DFT results

DFT-PBEsol run on Sc4CS3 [Cmmm] finished: density of electronic states g(E) within roughly 0.4 eV on either side of the Fermi level = 0.317 states/eV per atom, VRH shear modulus G = 82.84 GPa, VRH Young's modulus = 201.5 GPa, frequency of the highest optical mode at Γ in the computed cell = 470.5 cm^-1, Poisson's ratio (Voigt–Reuss–Hill average) = 0.216, longitudinal sound velocity vl (polycrystalline) = 7.815 km s⁻¹
DFT (LDA) run on Sn2YMg [I-42m], neutral magnesium self-interstitial, cell size N_atoms = 32 finished: density of electronic states g(E) within roughly 0.4 eV on either side of the Fermi level = 0.312 states/eV per atom
DFT-HSE06 run on MgScZr2C [P4/mmm] finished: density of electronic states g(E) within roughly 0.4 eV on either side of the Fermi level = 0.411 states/eV per atom
DFT-r2SCAN run on IrNbSr [P4/nmm], hafnium-on-niobium substitution, 1 of 8 replaced finished: density of electronic states g(E) within roughly 0.4 eV on either side of the Fermi level = 0.780 states/eV per atom
optPBE-vdW run on Pd5V3 [Cmmm], niobium-on-vanadium substitution (next to 8 Pd and 4 V), 1 of 12 replaced finished: density of electronic states g(E) within roughly 0.4 eV on either side of the Fermi level = 1.133 states/eV per atom
DFT-HSE06 run on L11 CuPt, tin-on-platinum substitution, Sn doping level: 25% finished: density of electronic states g(E) within roughly 0.4 eV on either side of the Fermi level = 0.206 states/eV per atom
DFT-PBEsol run on FeBa3N3 [P63/m], sulfur-on-nitrogen substitution, 1 of 12 replaced finished: density of electronic states g(E) within roughly 0.4 eV on either side of the Fermi level = 0.421 states/eV per atom, spin polarization ratio near the Fermi energy = 2.47 %, net μ_spin per cell = 1.198 μ_B, maximum local spin moment = 1.341 μ_B
MS1 run on Ni15MnMg8 [R-3m] finished: density of electronic states g(E) within roughly 0.4 eV on either side of the Fermi level = 0.793 states/eV per atom, maximum local spin moment = 3.449 μ_B